DFT results

Calculations on InTe (Fm-3m) with DFT-r2SCAN yield a least plasma energy over polarisations of 6.64 eV, a ratio of the second-greatest to the greatest of the three principal plasma energies of 1, a share of sunlight that a flat surface absorbs of 39 %, a transmittance of daylight through a film 10 nm thick of 25 %, a plasmonic quality −ε1/ε2 at 633 nm of 0.00 and a reflectance at 633 nm of 32 %. With DFT-r2SCAN, we obtain for CaGa₂O₄ (Pna2₁) a density of 4.43 g/cm³, an energy above competing phases of -2 meV/atom and a cohesive energy of 5.16 eV/atom. With isotropic Eliashberg theory in r2SCAN, we obtain for YZr6NbN8 (Fm-3m) a superconducting temperature by isotropic Eliashberg theory in r2SCAN of 16.7 K. With r2SCAN+U, we obtain for a (1 1 -2)-oriented surface of Y₂NiGeO₆ (P2₁/c) a surface energy of 1.4 J/m2.